formula & space group & system & functional & remark & result \\
\hline
SiH$_3$N(CH$_3$)$_2$ at the Si-terminated (111) surface of CoSi$_2$ precovered by 1.3 iPr-amd per nm² & - & 1.49 nm² cell, iPr-amd: N,N'-diisopropylacetamidinate & optB88-vdW//rev-vdW-DF2 & the same calculation in rev-vdW-DF2 missed its lab check on clean surfaces; it may split as it lands & adsorption energy E$_{ads}$ (negative = bound) -0.36 eV \\
CH$_2$CH$_2$OH adsorbed on the Mo(110) surface with 2.3 preadsorbed Cp ligands per nm² & - & 1.75 nm² surface supercell & optB88-vdW//rev-vdW-DF2 & the same calculation in rev-vdW-DF2 missed its lab check on clean surfaces; the clean surface was searched harder than the layer; the clean surface's cell may differ in width & shift in adsorption energy vs. the clean surface (positive if weaker) 0.32 eV \\
gas-phase ligand exchange ScCp2Cl + SiH3N(CH3)2 → Sc(N(CH3)2)Cp2 + SiH3Cl & - & - & ωB97X-D3(BJ) & - & Sc–Cl interatomic distance for the bond that reacts in the first reactant 2.37 Å; Mayer bond order (MBO) of the reactive Sc–Cl bond in the first reactant 1.00; Sc Hirshfeld charge (first reactant) 0.44 e; reacting Si-N bond distance in reactant 2 1.72 Å; BO_Mayer(Si–N) of the reacting bond in reactant 2 1.11; Si Hirshfeld charge (reactant 2) 0.34 e \\
the reaction H2* + Cl* → HCl* + H* on Si-terminated Mo3Si(110) precovered with 8.9 Cl per nm² & - & 1.35 nm² cell & RPBE//rev-vdW-DF2 & not checked against measurements; the layer rearranges into a higher form than its reference, and a lower one may exist & reaction energy for separately adsorbed reactants and products -1.05 eV \\
bixbyite In2O3 & Ia-3 & C on O's site next to Ti on In's site, charge +2, spin 1/2, on the In site with 6 O at a mean 2.19 Å, about C1 symmetry, nucleus: In with 5 O at 2.16 to 2.20 Å and 1 C at 2.40 Å, 2.4 Å from the atom with the most spin & DD-PBE0 on HSE06 geometries & the isotropic part lacks core polarization & isotropic hyperfine coupling constant a$_{iso}$ for ¹¹⁵In 384 MHz; b(¹¹⁵In) (A∥ = a + 2b) 26.2 MHz \\
amorphous gallium-zinc oxide (1:1 Ga:Zn) & - & Zn atom (neighbours O at 1.86, 1.88 and 1.89 Å; nearest metal Zn at 2.98 Å; 2.13 Å from the defect) at an O vacancy (charge +2; the missing O was bonded to 4 Zn; nearest metals Zn at 1.8 Å, Zn at 2.1 Å, Zn at 2.4 Å, Zn at 2.5 Å and Ga at 3.0 Å) & HSE06 ΔSCF on r2SCAN geometries & not checked against measurements; a learned potential made the glass; without the cell's charged background, about 0.2 eV higher per unit of positive charge & Zn 2p core-level binding energy shift relative to the Zn average in the defect-free film 0.41 eV \\
monoclinic zirconium oxide & P2$_1$/c, #14 & Ca on the Zr site neighboring Ta on the Zr site, charge 0, spin 1/2, about C1 symmetry, nucleus: Ca with 7 O at 2.25 to 2.41 Å, part of the defect, 2.28 Å from the atom with the most spin & PBEsol on HSE06 geometries & this charge is never the stable one; the isotropic part lacks core polarization & isotropic ⁴³Ca hyperfine coupling a 2.16 MHz; anisotropic ⁴³Ca hyperfine constant b (A∥ = a + 2b) -0.14 MHz \\
bare IrO2(110) & - & recoil ejection of O from the surface, kick along the outward normal to the O atom, which has 2 O-Ir bonds to the surface and is outermost, 1.20 nm² cell at 0 K & r2SCAN+rVV10 on r2SCAN geometries & not checked against measurements; r2SCAN probably overstates the slab's magnetism & vertical dissociation energy for removing a neutral oxygen atom at fixed geometry 5.71 eV \\